According to r2SCAN-D4/SMD//B3LYP-D4 with 12 explicit outer waters, the reaction [CeF(H2O)7]³⁺ + F⁻ ⇌ [CeF2(H2O)6]²⁺ + H2O in aqueous solution (remark: the same calculation in ωB97M-V/SMD missed its lab check; the method's mean absolute error on like measurements is 1.9 log units) has a log10 of the association constant at 25 °C of 6.5. According to transition-state theory on ωB97M-V//r2SCAN+rVV10, the reaction N-AlMe(OiPr)* + H → N-Al(OiPr)(CH2)* + H2 (hydrogen abstraction by a radical; following N-H* + AlMe2(OiPr) → N-AlMe(OiPr)* + CH4; the grafted Al is bonded to one N and one NH2 of the surface) on AlN(10$\bar{1}$0) with Al-NH$_2$ and N-H surface groups, one on each top Al and N atom (in-plane supercell area 0.93 nm²) (remark: not checked against measurements) has a log10 of the reaction rate per free site in s⁻¹ from the gas at 1 Torr and 100 °C of 1.5, a log10 of the reaction rate per free site in s⁻¹ from the gas at 1 Torr and 200 °C of 2.2, a log10 of the reaction rate per free site in s⁻¹ from the gas at 1 Torr and 300 °C of 2.7 and a log10 of the reaction rate per free site in s⁻¹ from the gas at 1 Torr and 400 °C of 3.1. At the harmonic transition-state theory on optB88-vdW//rev-vdW-DF2 level, the reaction Ru(C2H5)Cp(CO)2* + O* → Ru(C2H4)Cp(CO)2* + OH* on Ru(10-15) precovered with 5.9 O per nm² (slab cell with a surface area of 1.69 nm²) (remark: the same calculation in rev-vdW-DF2 missed its lab check on clean surfaces' barriers; the layer rearranges into a higher form than its reference, and a lower one may exist; the search may have missed a lower arrangement of the layer; may be too fast, as any rise to the separated fragments isn't counted) shows a log₁₀(k$_1$/s⁻¹), forward step, per site with θ = 1 for each adsorbed reactant, T = 200 °C of -6.3, a log₁₀(k$_1$/s⁻¹), forward step, per site with θ = 1 for each adsorbed reactant, T = 300 °C of -2.9 and a log₁₀(k$_1$/s⁻¹), forward step, per site with θ = 1 for each adsorbed reactant, T = 400 °C of -0.5. At the HSE06 on r2SCAN geometries level, an O atom (bonded to 2 In and 2 Ga at 1.87 to 2.45 Å) in amorphous InGaZnO4 (defect-free, quenched sample 4) (remark: such values missed their lab check; a learned potential made the glass; the sign means little, as η is near 1) shows a ¹⁷O quadrupole coupling constant (C_Q) of 2.54 MHz. At the HSE06 level, triclinic Ga$_5$Rh$_3$ (P$\bar{1}$, #2) (r2SCAN-relaxed structure, a < b < c) shows a resistivity-mean free path product ρλ in the constant-λ approximation (from the orientationally averaged conductivity) of 54.9 ×10⁻¹⁶ Ω m². At the r2SCAN+rVV10 level, the reaction O-SiMe3* + HfCl4 → O-HfCl3* + SiMe3Cl (inhibitor's displacement; following O-H* + SiMe3(NMe2) → O-SiMe3* + HNMe2; the grafted Si is bonded to one O of the surface) on SiO$_2$(101) surface (α-cristobalite) bearing 4.9 OH/nm² as single silanols (in-plane supercell area 1.63 nm²) shows a zero-point energy correction to the activation energy from the adsorbed state of 0.00 eV, a ZPE correction to the apparent activation barrier, measured from the separated reactants of 0.02 eV, a ZPE shift of the initial-state adsorption energy (before reaction) of 0.02 eV and a ΔZPE of reaction (separated reactants → separated products) of -0.02 eV. At the ωB97M-V//ωB97X-D3(BJ) level, the gas-phase dissociative electron attachment e⁻ + acnac → CH3C(O)CHC(CH3)NCH2⁻ + H (parent molecule: the neutral radical of the 4-methylamino-3-penten-2-onato ligand) (remark: not checked against measurements) shows a thermochemical threshold at 0 K of 1.18 eV. According to PBEsol (partly with r2SCAN force constants) + T-matrix and Boltzmann transport, Mg on Al's site in AlSb (F-43m) (charge -1, no free-carrier scattering, 1e20 defects/cm³) (remark: the same calculation in r2SCAN missed its lab check on dopants that give free carriers; the defect's scattering is probably a little low) has a LTC at 300 K with a 20 nm boundary MFP of 3.94 W/m·K, a LTC at 300 K with a 100 nm boundary MFP of 8.19 W/m·K and a LTC at 300 K with a 1000 nm boundary MFP of 16.0 W/m·K. According to transition-state theory on r2SCAN+rVV10, the reaction Ge-H* + SiH2Cl2 → Ge-SiH2Cl* + HCl on Ge(100)-(2×1), with one H on each dimer atom (1.28 nm² cell, gas at 10 Pa) (remark: this method missed its lab check on sticking probabilities; with estimated vibrations) has a log10 of the net turnover frequency in s⁻¹ at 150 °C, neglecting competing reactions of -16.0, a log10 of the net turnover frequency in s⁻¹ at 250 °C, neglecting competing reactions of -12.8, a log10 of the net turnover frequency in s⁻¹ at 350 °C, neglecting competing reactions of -10.6 and a log10 of the net turnover frequency in s⁻¹ at 450 °C, neglecting competing reactions of -9.0. According to r2SCAN+rVV10, polar orthorhombic (Pca21) ZrO$_2$ with Y on 6.25% of the cation sites and F on 3.12% of the anion sites (zero external stress, one Zr$_{30}$Y$_2$O$_{62}$F$_2$ SQS supercell, one domain, index 1 for the long axis and 3 for the polar axis, pointing along P relative to fluorite) (remark: not checked against measurements) has a d$_{33}$ of -2.6 pm/V, a d$_{31}$ of -2.3 pm/V, a d$_{32}$ of -3.0 pm/V, a d$_{15}$ of -2.9 pm/V, a d$_{24}$ of 8.3 pm/V and an effective d33,f of a film clamped by its substrate, along c of -4.28 pm/V. At the r2SCAN+rVV10 on rescaled rev-vdW-DF2 geometries level, Ta substituted for one Mo atom 2.3 Å beneath the Mo/Si-terminated tetragonal MoSi$_2$(110) surface (remark: the same calculation in rev-vdW-DF2 missed its lab check on pure metals) shows an energy to replace one molybdenum atom with tantalum using the elemental solids as reservoirs of 0.48 eV and an E$_{segr}$ from a like site at 4.6 Å depth to this site (negative if exothermic) of -0.01 eV. At the ωB97M-V/SMD//B3LYP-D4 level, the aqueous oxidation of the Si-H bond of Si(NH2)3-H (a cluster model of hydrogen-rich nitride or polysilazane) by H2O2 (with 3 extra water molecules treated explicitly, 1 mol L⁻¹ etchant, oxidation via a multistep mechanism) (remark: this method missed its lab check; probably too high, as this functional overestimates saddles with a long O-O bond) shows a Gibbs energy of the fifth transition state relative to the separated reactants (H-O forms, Si-H breaks, O-O breaks and H transfer, 25 °C) of 30.2 kJ/mol. At the PBEsol on HSE06 geometries level, interstitial oxygen in ferroelectric orthorhombic hafnia (charge +1, spin 1/2, about C1 symmetry, nucleus: Hf with 8 O at 2.04 to 2.30 Å, 2.19 Å from the atom with the most spin) (remark: this charge is never the stable one; the electron may be partly the host's own) shows a site spin magnetisation (Voronoi-cell integration) of -0.005 electrons. According to transition-state theory on r2SCAN+rVV10, the reaction Mo(NMe2)4 → Mo(NMe2)3* + NMe2* (Mo(NMe2)4 = tetrakis(dimethylamido)molybdenum) at a full inhibitor layer of acetic acid (bound by AcOH → C2H3O2* + ½ H2; 7.4 per nm²) on bare W(110) (1.48 nm² cell, gas at 10 Pa) (remark: not checked against measurements; from a constrained structure, not a true saddle; the inhibitors move aside, over an unknown barrier; with estimated vibrations) has a log10 of the prefactor of the reaction from the adsorbed state in s⁻¹ at 250 °C of 8.6 and a log10(k/s⁻¹) from the adsorbed state at 250 °C of -65.3. At the HSE06 on r2SCAN+rVV10 geometries level, Al$_{0.67}$Sc$_{0.33}$N:Ga (16.7 cat%), layered hexagonal structure with the layers fixed flat (in-plane cell vectors of the wurtzite phase's (0001) plane scaled by -2% biaxial strain, one special quasi-random Al$_{24}$Sc$_{16}$Ga$_8$N$_{48}$ cell) (remark: this method missed its lab check) shows a calculated E$_g$ (counting any defect levels) of 2.87 eV. At the B2GP-PLYP-D3(BJ)//ωB97X-D3(BJ) level, the gas-phase dissociative electron attachment e⁻ + SnMe3(SMe) → SnMe3⁻ + SMe (remark: not checked against measurements) shows a thermochemical threshold at 0 K of 1.53 eV. At the PBEsol level, Ir3/Cu(111) (lowest-energy structure found, unreacted with the surface) (remark: the same calculation in r2SCAN+rVV10 missed its lab check) shows a cluster binding energy per atom vs. separated adatoms on the surface (positive = bound) of 1.16 eV, an E_(N−1) + E$_1$ − E$_N$ (adsorbed clusters and isolated adatom) of 1.93 eV, a per-atom energy with the bulk metal as zero of 2.32 eV and an average binding energy per atom of the supported cluster, free-atom reference (positive = bound) of 6.06 eV. At the transition-state theory on HSE06-D3(BJ)//r2SCAN+rVV10 with a ωB97M-V cluster correction level, the reaction Ge2H6(g) → Ge2H5* + H* (dissociative adsorption) at the two atoms of one dimer (bare Si and bare Si) on 2×1-reconstructed Si(001) with all other surface sites terminated by Cl (A$_{cell}$ = 2.36 nm²) (remark: r2SCAN+rVV10 missed its lab check on barriers) shows a log10 of the reaction rate per free site (s⁻¹) from the gas phase at 1 Torr and 400 °C of 4.5, a log10 of the reaction rate per free site (s⁻¹) from the gas phase at 1 Torr and 600 °C of 3.9, a log10 of the reaction rate per free site (s⁻¹) from the gas phase at 1 Torr and 800 °C of 3.6, a log10 of the reaction rate per free site (s⁻¹) from the gas phase at 1 Torr and 1000 °C of 3.4, a log10 of the first-order rate constant in s⁻¹ for barrier crossing from the adsorbed state at 400 °C of 9.9 and a log10 of the first-order rate constant in s⁻¹ for barrier crossing from the adsorbed state at 600 °C of 10.6. At the r2SCAN+rVV10 level, Ti-site co-substituted SrTiO$_3$ perovskite (1 Zn + 2 Ta, 8-f.u. cell) (zero-stress geometry in P1, lowest-energy atomic arrangement found, axes chosen so that a$_{pc}$ ≤ b$_{pc}$ ≤ c$_{pc}$) (remark: not checked against measurements; the cell is polar, so this may be a frozen ferroelectric's response; its symmetry isn't settled; omits the quantum motion that keeps real SrTiO3 non-polar; includes local shifts around the defects) shows an ionic contribution to the polarization based on formal charges of 8.4 μC/cm2. According to rev-vdW-DF2, AlBr on Al-terminated gamma-TiAl(110) (remark: this method missed its lab check on binding energies) has a ΔG$_{ads}$ (harmonic approximation, 200 °C, 10 Pa) of -1.17 eV, a ΔG$_{ads}$ (harmonic approximation, 300 °C, 10 Pa) of -0.93 eV and a ΔG$_{ads}$ (harmonic approximation, 400 °C, 10 Pa) of -0.70 eV. At the scalar-relativistic r2SCAN level, an isolated neutral Rb–Y atom pair (putative electronic ground state) shows an energy of the HOMO with the atoms 2.2 Å apart of -2.64 eV, an energy of the HOMO with the atoms 2.4 Å apart of -2.74 eV, an energy of the HOMO with the atoms 2.6 Å apart of -2.74 eV, an energy of the HOMO with the atoms 2.8 Å apart of -2.64 eV, an energy of the HOMO with the atoms 3 Å apart of -2.51 eV and an energy of the HOMO with the atoms 3.25 Å apart of -2.34 eV. At the harmonic transition-state theory on r2SCAN+rVV10//rev-vdW-DF2 level, dissociation of adsorbed CH$_2$CC into CHCC* and H* on Si-terminated NbSi$_2$(10$\bar{1}$2) (remark: the same calculation in rev-vdW-DF2 missed its lab check on barriers; the surface itself rearranges) shows a log10(k$_{rev}$/s⁻¹) at 300 °C, per site at unit coverages of 2.5. At the ωB97M-V//ωB97X-D3(BJ) level, the gas-phase electron-impact dissociative ionization NbO(OH)$_2$ + e⁻ → OH⁺ + NbO(OH) + 2e⁻ (remark: not checked against measurements) shows a thermochemical threshold at 0 K of 18.31 eV. According to PBE0-D3(BJ)//ωB97X-D3(BJ), the post-reaction complex for the gas-phase ligand metathesis In(CH$_3$)$_3$ + SiCl$_4$ → In(CH$_3$)$_2$Cl + SiCl$_3$CH$_3$ (calculated as a singlet) (remark: not checked against measurements) has an enthalpy minus the summed enthalpies of the isolated reactants, all at 298 K of -123.0 kJ/mol.